We ran r²SCAN on Ca5 Mg1 (No. 189) and found that its G-modulus is 10 GPa and its E-modulus is 25 GPa.
When Fe9 Hf1 Zr2 (No. 166) is calculated with r²SCAN, the G-modulus is 87 GPa and the E-modulus is 220 GPa.
When Li2Cd2O3 (C2/m) is calculated with r²SCAN, the G-modulus is 40 GPa and the E-modulus is 102 GPa.
When Al2 Dy5 In1 (No. 140) is calculated with r²SCAN, the G-modulus is 32 GPa and the E-modulus is 80 GPa.